First-principles data

| Compound | Space group | System | Method | Remark | Result |
|---|---|---|---|---|---|
| reaction Ni(CH2CHCH2)(Cp)* → Ni(cyclo[CCHCHCHCH])(CH2CHCH2)* + H* on Si-terminated NiSi2(111) precovered with 5.2 I per nm² | - | A = 1.15 nm² | harmonic transition-state theory on RPBE//rev-vdW-DF2 | the surface itself rearranges; DFT didn't follow the whole path; may be too fast, as any rise to the separated fragments isn't counted | log10 of the reactive uptake coefficient at 300 °C, excluding site blocking by the layer -37.6 |
| monoclinic HfO2 | P21/c | Pd on Hf's site, charge -2 | DFT (r2SCAN) | such values missed their lab check | O 1s binding energy shift relative to defect-free bulk in the initial-state approximation (single atom 3.2 Å from the defect centre) -0.32 eV |
| gallium nitride | No. 216 | beryllium replacing gallium at the intrinsic stacking fault on the (111) plane, net charge -1 e | DFT (r2SCAN) | - | Bader charge of Be at the site nearest the fault plane 1.73 e; nearest-neighbor distance of Be on the site nearest the fault plane 1.828 Å; Bader charge of Be far from the fault 1.73 e; shortest bond length of Be in the bulk-like region away from the fault 1.827 Å |
| amorphous form of AlOF | - | ligand transfer F* + AlCl(CH3)2 → Cl* + AlF(CH3)2, which hands Cl to a top Al atom (originally bonded to 4 F and 2 O), cell area 1.39 nm² | r2SCAN+rVV10 | one site of one small amorphous model; the starting site has a lower form | zero-point correction to the activation barrier from the adsorbed state -0.02 eV; zero-point vibrational energy correction to the TS energy, with separated reactants as the zero of energy 0.04 eV; zero-point energy change upon adsorption prior to reaction 0.05 eV; zero-point energy correction to the reaction energy, from separated reactants to separated products 0.00 eV |
| bare W(110) | - | reaction Mo(NtBu)2(NMe2)2 → Mo(NtBu)2(NMe2)* + NMe2* (Mo(NtBu)2(NMe2)2 = bis(tert-butylimido)bis(dimethylamido)molybdenum) at a full inhibitor layer of pyridine (bound by pyridine → C5H4N* + ½ H2; 4.7 per nm²), 1.48 nm² cell | optB88-vdW//r2SCAN+rVV10 | not checked against measurements; a structure isn't fully relaxed; from a constrained structure, not a true saddle | saddle-point energy relative to the isolated reactants 6.67 eV; activation barrier from the adsorbed state 7.64 eV; TS energy on the inhibited surface relative to that on the uninhibited surface, each at its best site 11.47 eV |
| oxygen interstitial (O_i) in amorphous In-Ga oxide with In:Ga = 1:1 | - | charge -2, as an oxide ion, with O bonded to Ga at 1.93 Å, Ga at 2.05 Å, In at 2.23 Å, In at 2.23 Å | DFT (r2SCAN) | a learned potential made the glass | highest harmonic vibrational frequency of the defect atoms (host fixed) 569 cm-1; Bader charge on that O atom -1.33 e |
| ZB indium arsenide | - | Si in an interstitial position (Si_{i}), net charge +2 e | DFT (PBEsol) | the host's gap nearly or wholly closes in this functional | direction-independent on-site spring constant k of silicon 5.2 eV/Å² |
| pseudomorphic Re on Al(100) | - | 3 monolayers | r2SCAN+rVV10 | - | electronic work function (EWF) 4.81 eV; closest film–substrate contact to Al, first film layer 2.68 Å; absolute Hirshfeld spin moment per atom of the top layer 0.00 μ_B; ε_d − E_F (top layer) -0.79 eV |
| a-In-Zn-O (cation ratio In:Zn = 5:1) | - | In atom (neighbours O at 2.15, 2.16, 2.18, 2.20, 2.22 and 2.27 Å; nearest metal In at 3.04 Å; 5.94 Å from the defect) at an O vacancy holding one H (charge 0; as H on metal; the missing O was bonded to 3 In and 1 Zn; nearest metals Zn at 2.1 Å, In at 2.1 Å, In at 2.2 Å, In at 2.4 Å and In at 3.4 Å) | LAK on r2SCAN geometries | not checked against measurements; a learned potential made the glass; it may ionize in a larger cell; the isotropic part lacks core polarization; this form is never the stable one in HSE06 | ¹¹⁵In hyperfine tensor average (A_xx + A_yy + A_zz)/3 33.8 MHz; principal value of A(¹¹⁵In) with the smallest magnitude 33.1 MHz; ¹¹⁵In hyperfine interaction along the principal axis of second-strongest coupling 33.6 MHz; ¹¹⁵In hyperfine interaction along the principal axis of strongest coupling 34.8 MHz |
| (110) surface of molybdenum carrying 0.9 F per nm² on the terrace | - | etch step *MoF + *F → MoF2(g) (the Mo is an adatom, and takes F from the terrace), cell area 1.12 nm² | RPBE//r2SCAN+rVV10 | not checked against measurements; a higher saddle may lie on the way | activation energy E_a 0.61 eV; E_a,rev (from the adsorbed products) 0.20 eV |
| one nickel adatom on unsupported graphene with a 555–777 reconstructed divacancy | - | - | rev-vdW-DF2 on r2SCAN+rVV10 geometries | the same calculation in r2SCAN+rVV10 missed its lab check | E_b at the lowest-energy site, relative to the free atom (positive = bound) 2.39 eV; transition-state energy for penetration relative to the free atom 0.06 eV; energy relative to an adatom on the pristine sheet at its deepest site -0.88 eV; transition-state energy of through-layer migration, adatom on the pristine layer as reference 1.57 eV |
| AuCu3-type ScGa3 | - | crystal structure from r2SCAN | hybrid DFT (HSE06) | - | Sharvin conductance per unit area through the (001) plane 0.811 ×10¹⁵ S/m²; Sharvin conductance per unit area through the (110) plane 0.807 ×10¹⁵ S/m²; Sharvin conductance per unit area through the (111) plane 0.788 ×10¹⁵ S/m² |
| gas-phase formation of SiHCl(CH3)2 and CH3SiH2SiH3 from SiCl(CH3)3 and Si2H6 via ligand exchange | - | - | PW6B95-D3(BJ)//ωB97X-D3(BJ) | not checked against measurements | enthalpy change of the reaction at 298 K 12.0 kJ mol⁻¹ |
| amorphous-phase InGaZnO4 | - | O atom (bonded to 3 In and 1 Zn; 3.08 Å from the defect) at interstitial H (charge -1; as H on metal; nearest metals In at 1.8 Å, In at 2.0 Å, Ga at 3.0 Å, Ga at 3.0 Å and In at 3.1 Å) | LAK on r2SCAN geometries | such values missed their lab check; a learned potential made the glass; usually not the lowest form at this charge; includes a lasting rearrangement of the glass | C_Q(¹⁷O) -1.76 MHz |
| Si0.5Ge0.5(100)-(2×1):H surface with one H bonded to each dimer atom | - | recoil ejection of GeH from the surface, kick along the outward normal to the group GeH as a whole, which has 2 Ge-Ge and 1 Ge-Si bonds to the surface and whose Ge lies 1.45 Å below the highest atom, 1.22 nm² cell at 0 K, one trajectory after a recoil of 8.735 eV | r2SCAN molecular dynamics | - | GeH center-of-mass kinetic energy along the surface normal at 10.65 fs 7.92 eV; GeH center-of-mass kinetic energy along the surface normal at 22.46 fs 6.06 eV; GeH center-of-mass kinetic energy along the surface normal at 36.44 fs 4.08 eV; GeH center-of-mass kinetic energy along the surface normal at 52.53 fs 3.15 eV; GeH center-of-mass kinetic energy along the surface normal at 72.01 fs 2.41 eV; GeH center-of-mass kinetic energy along the surface normal at 93.03 fs 1.71 eV |
| amorphous 1:1:2 indium-gallium-zinc oxide | - | O atom (bonded to 1 In and 2 Ga at 1.80 to 2.16 Å), defect-free, melt-quenched sample 3 | DFT (r2SCAN) | such values missed their lab check; a learned potential made the glass | C_Q(¹⁷O) 4.60 MHz; η (EFG) 0.29 |
| wurtzite aluminum nitride | - | substitutional As on the N site (As_{N}), charge +3, spin 1/2, about C1 symmetry, nucleus: Al with 4 N at 1.86 to 1.91 Å, 4.97 Å from the atom with the most spin | hybrid DFT (HSE06) | the isotropic part lacks core polarization | ²⁷Al isotropic hyperfine coupling constant 9.21 MHz; b(²⁷Al) = (A_∥ − A_iso)/2 2.06 MHz |
| amorphous 1:3:2 indium-gallium-zinc oxide | - | Ga atom (neighbours O at 1.79, 1.82 and 1.83 Å; nearest metal In at 2.87 Å; 2.52 Å from the defect) with the most spin in its sphere at an O vacancy holding one H (charge 0; as H on metal; the missing O was bonded to 2 Ga and 1 Zn; nearest metals Ga at 1.9 Å, Zn at 1.9 Å, Ga at 2.5 Å, Ga at 3.2 Å and In at 3.4 Å) | LAK on r2SCAN geometries | a learned potential made the glass; this form is never the stable one in HSE06 | l = 0 component of the spin population in the atom's PAW augmentation sphere 0.058 electrons; on-site p spin magnetisation within the PAW radius 0.080 electrons; n_d↑ − n_d↓ in the atom's PAW sphere 0.015 electrons |
| Hf_Rh substitutional defect 0.8 Å beneath the Si-terminated MnP-type RhSi(011) surface | - | axis convention b < a < c | RPBE on rescaled rev-vdW-DF2 geometries | the same calculation in rev-vdW-DF2 missed its lab check on pure metals; metastable, as a structure with a displaced host atom lies lower | formation energy of substitutional Hf on the Rh site (referenced to the elemental solids) 1.49 eV; seg. energy (ref. like site at depth 3.3 Å, negative favors this site) 0.34 eV |
| amorphous In-Ga-Zn oxide (In:Ga:Zn = 3:1:1) | - | O atom (bonded to 3 In and 1 Zn; 3.68 Å from the defect) at an O vacancy holding one H (charge +1; as H on metal; the missing O was bonded to 1 In and 3 Zn; nearest metals Zn at 2.0 Å, Zn at 2.1 Å, Zn at 2.4 Å, In at 2.5 Å and In at 3.0 Å) | DFT (r2SCAN) | such values missed their lab check; a learned potential made the glass | C_Q(¹⁷O) 1.89 MHz; η (EFG) 0.62 |
| diamond cubic Si | Fd-3m | interstitial Al, net spin 1 μB at charge +2 and 0 μB at charge +1 | HSE06 + one-dimensional multiphonon theory | other routes probably dominate; such values missed their lab check badly, and real capture can be far faster | direct NMP hole capture cross section, 300 K, charge state +1 1.2e-23 cm²; direct NMP hole capture cross section, 150 K, charge state +1 1.6e-24 cm²; direct NMP hole capture cross section, 450 K, charge state +1 4.6e-23 cm²; direct multiphonon hole capture coefficient at 300 K for the defect in charge state +1 1.8e-16 cm³/s; local Arrhenius activation energy of the cross-section for capturing a hole at charge +1, near 300 K 0.08 eV |
| dehydrated a-SiO2 (1.4 free OH nm⁻², strained and exposed Si) | - | MoOCl4 adsorbed, supercell area of 1.45 nm² | ωB97M-V//r2SCAN+rVV10 | not checked against measurements; one patch of a glass that a learned potential made; the slab has a lower form | molecular E_ads, negative for exothermic adsorption -0.88 eV |
| isolated neutral N–Mn atom pair | - | lowest state found, referenced to the free atoms | scalar-relativistic CCSD(T) | not checked against measurements | V(r = 0.4 Å) 734.1 eV; V(r = 0.45 Å) 533.7 eV; V(r = 0.5 Å) 386.9 eV; V(r = 0.6 Å) 202.5 eV; V(r = 0.7 Å) 106.6 eV; V(r = 0.8 Å) 57.23 eV |
| interstitial Al in amorphous Al2SiO5 | - | lowest-energy site per supercell, averaged over supercells | DFT (r2SCAN) | not checked against measurements; a learned potential made the glass; a charge between them is left out, as it didn't stay on the guest | transition level ε(1+/3+) measured from the VBM 2.73 eV |